First-principles data

Q: What does r2SCAN, harmonic give for ZrSnO4 (P2/c)?
A: The lowest Γ-point optical phonon frequency (r2SCAN, negative if imaginary) is 134 cm⁻¹, the frequency of the top phonon branch at Γ at the r2SCAN level, ignoring LO-TO splitting is 750 cm⁻¹, the r2SCAN minimum phonon frequency ω_min over cell-doubling modes (< 0 if imaginary) is 71 cm⁻¹, the max. imag. phonon freq. (r2SCAN, listed as negative, 0 if none) is 0 cm⁻¹, the phonon cutoff frequency from r2SCAN is 757 cm⁻¹ and the average phonon frequency (r2SCAN) is 370 cm⁻¹.

Q: What does r2SCAN, harmonic give for chalcopyrite MgSnAs2 (I-42d)?
A: The lowest Γ-point optical phonon frequency (r2SCAN, negative if imaginary) is 68 cm⁻¹, the frequency of the top phonon branch at Γ at the r2SCAN level, ignoring LO-TO splitting is 289 cm⁻¹, the r2SCAN minimum phonon frequency ω_min over cell-doubling modes (< 0 if imaginary) is 48 cm⁻¹, the max. imag. phonon freq. (r2SCAN, listed as negative, 0 if none) is 0 cm⁻¹, the phonon cutoff frequency from r2SCAN is 305 cm⁻¹ and the average phonon frequency (r2SCAN) is 173 cm⁻¹.